First-principles data

We ran r²SCAN+rVV10 on cadmium fluorosulfate (space group R3̄) and found that its volume per atom is 14.2 Å³/atom. We ran r²SCAN+rVV10 on LaAlGe (space group I41md) and found that its net spin moment is 0.00 μ_B/atom.